Computed values

DFT (PBEsol) run on α-aluminum oxide, H substituting for O, charge -2, 1 unpaired electron, H relaxed off the site, like an interstitial beside a vacancy finished: distance r(H–Al) to the 4th nearest Al (counting atoms neighbouring H or its site before relaxation) = 3.00 Å, longitudinal spring constant between hydrogen and its 4th nearest aluminum atom among the neighbors of its relaxed and initial positions = 0.2 eV/Å²